Computed values

crystal & symmetry & system & method & remark & result \\
\hline
Ag2Cu3NiSn2 & Pm & - & PBEsol & - & electronic density of states near the Fermi level (within about 0.2 eV) 0.351 states/eV per atom \\
HfTa2ZrSi4 & Pmm2 & - & LDA & - & electronic density of states near the Fermi level (within about 0.2 eV) 0.442 states/eV per atom \\
epsilon-tantalum mononitride & P$\bar{6}$2m & +3% equibiaxial strain in (0001), other strain components zero & rev-vdW-DF2 & doubtful: the k-mesh, or the interpolation on it, may be too coarse & electronic density of states near the Fermi level (within about 0.2 eV) 0.102 states/eV per atom \\
La$_2$Ag$_4$AlGa & R$\bar{3}$m & using the La$_2$Ag$_4$PbGa cell parameters & PBEsol & - & electronic density of states near the Fermi level (within about 0.2 eV) 0.423 states/eV per atom \\
ordered W$_{0.125}$Mo$_{0.875}$ & P2/m & - & PW91 & - & electronic density of states near the Fermi level (within about 0.2 eV) 0.643 states/eV per atom \\
Cu$_3$Al$_5$ & Pmm2 & uniaxially strained by -0.75% along [001] & PBE & - & electronic density of states near the Fermi level (within about 0.2 eV) 0.335 states/eV per atom; axial stress under uniaxial loading (tensile positive) -0.388 GPa \\
PtPdNi$_2$ & P4mm & - & PBE & - & electronic density of states near the Fermi level (within about 0.2 eV) 1.369 states/eV per atom; average v$_F$ 2.700 10⁵ m/s; near-E$_F$ spin polarization -60.18 %; highest spin magnetic moment among all atomic sites 0.786 Bohr magnetons; isotropically averaged Drude plasma energy 5.896 eV; in-plane Drude plasma frequency 6.213 eV \\
Be$_4$ReGa & F$\bar{4}$3m & - & PBE & - & electronic density of states near the Fermi level (within about 0.2 eV) 0.539 states/eV per atom \\
InGa2Bi3 & I-4m2 & +3% biaxial strain in the (001) plane & PBEsol & - & electronic density of states near the Fermi level (within about 0.2 eV) 0.160 states/eV per atom \\
Nb$_2$RuCu & P4mm & - & LAK & - & electronic density of states near the Fermi level (within about 0.2 eV) 0.499 states/eV per atom; average v$_F$ 4.148 10⁵ m/s \\
Hf$_2$TiCN$_2$ & I4mm & - & PBE & - & electronic density of states near the Fermi level (within about 0.2 eV) 0.315 states/eV per atom \\
TaNb$_2$Se$_6$ & C2/m & (001) plane strained biaxially by +3% & PBE+D3(BJ) & - & electronic density of states near the Fermi level (within about 0.2 eV) 0.519 states/eV per atom; strain energy E$_s$ 17.61 meV per atom; mean in-plane stress (negative in compression) 4.359 GPa \\
ZrSiCSn & R3m & using the PbSiCSn cell parameters & vdW-DF-C09 & - & electronic density of states near the Fermi level (within about 0.2 eV) 0.806 states/eV per atom; average v$_F$ 2.627 10⁵ m/s \\
Ti$_4$WC$_2$N$_3$ & R3m & - & r2SCAN & - & electronic density of states near the Fermi level (within about 0.2 eV) 0.404 states/eV per atom \\
Pd$_3$PtGe$_2$Si$_2$ & Pm & uniaxially strained by +0.5% along [100] & r2SCAN & - & electronic density of states near the Fermi level (within about 0.2 eV) 0.243 states/eV per atom \\
ZrTiSiGe & Pmmm & - & PBE & - & electronic density of states near the Fermi level (within about 0.2 eV) 0.520 states/eV per atom; average v$_F$ 4.042 10⁵ m/s \\
Ga$_4$C & P$\bar{4}$3m & at a pressure of 8 GPa & SCAN & - & electronic density of states near the Fermi level (within about 0.2 eV) 0.285 states/eV per atom \\
Fe$_2$PtPd$_3$Ni$_2$ & Pmm2 & +1.6% equibiaxial strain in (001), other strain components zero & PBEsol & - & electronic density of states near the Fermi level (within about 0.2 eV) 0.865 states/eV per atom; near-E$_F$ spin polarization -58.88 %; highest spin magnetic moment among all atomic sites 3.165 Bohr magnetons; strain energy E$_s$ 8.985 meV per atom; mean in-plane stress (negative in compression) 6.835 GPa \\
TaNbN2 & P-6m2 & - & PBE & - & electronic density of states near the Fermi level (within about 0.2 eV) 0.068 states/eV per atom; G$_{VRH}$ 229.1 GPa; VRH Young's modulus 557.2 GPa; C$_{11}$ 604.8 GPa; C$_{12}$ 199.8 GPa; C$_{13}$ 138.1 GPa \\
SnSi4CGe4 & R3m & - & PBEsol & - & electronic density of states near the Fermi level (within about 0.2 eV) 0.131 states/eV per atom \\
Li$_2$VCoS$_4$ & C2/m & - & PBEsol & - & electronic density of states near the Fermi level (within about 0.2 eV) 0.406 states/eV per atom; near-E$_F$ spin polarization 73.54 %; highest spin magnetic moment among all atomic sites 1.531 Bohr magnetons \\
InSbTe$_3$ & R3m & - & rev-vdW-DF2 & doubtful & electronic density of states near the Fermi level (within about 0.2 eV) 0.187 states/eV per atom \\
Sr$_2$RuNbO$_6$ & I4/m & +1.6% equibiaxial strain in (001), other strain components zero & r2SCAN & - & electronic density of states near the Fermi level (within about 0.2 eV) 0.316 states/eV per atom; near-E$_F$ spin polarization -99.90 %; highest spin magnetic moment among all atomic sites 0.800 Bohr magnetons; strain energy E$_s$ 7.524 meV per atom; mean in-plane stress (negative in compression) 5.731 GPa \\
platinum monogermanide & P$\bar{3}$m1 & using the SnGe cell parameters & SCAN & - & electronic density of states near the Fermi level (within about 0.2 eV) 0.474 states/eV per atom \\